Simulation summary

When CuCsF4 (I4/mcm) is calculated with r2SCAN+U (remark: with most of the surface rearranged), the elongation of the equilibrium crystal habit is 1.297, the flatness of the Wulff polyhedron is 1 and the formation energy ΔE_f for a 5 nm crystallite is -2.060 eV per atom. We ran r²SCAN on calcium ferrite-type In2SrO4 and found that its elongation of the equilibrium crystal habit is 1.06, its flatness of the Wulff polyhedron is 1.05, its dominant facet family's share of the equilibrium crystal shape (ECS) area is 37 %, its ⟨γ⟩_Wulff is 1.283 J m⁻², its formation energy ΔE_f for a 5 nm crystallite is -2.107 eV per atom and its ECS sphericity is 0.95.